Computed values

formula  space group  case  method  remark  result
tetragonal HfPt$_{2}$Zr$_{3}$  #99  -  GGA-PBEsol  without LO-TO splitting  ω$_{max}$(Γ) 227 cm-1
rhombohedral VW  #166  (4+4) SL  HSE12s+SOC  -  electronic DOS in a window of about ±0.4 eV centered on the Fermi energy 0.713 states/eV per atom